First-principles data

Formula, Symmetry, System, Theory, Average volume per atom [Å³ per atom]
monoclinic ordered PtGe₀.₂₅Si₀.₇₅, "Pm, no. 6", under 16 GPa, DFT-PBE, 14.6
HfSnSi2O8, I-4m2, -, SevenNet-l3i5 (machine-learned potential), 11.0
tetragonal VTaS₅, "I4mm, no. 107", -, MACE-MPA-0 (machine-learned potential), 32.5
tetragonal ZnPtSb₃, "I4mm, no. 107", -, PBE+D3(BJ), 21.3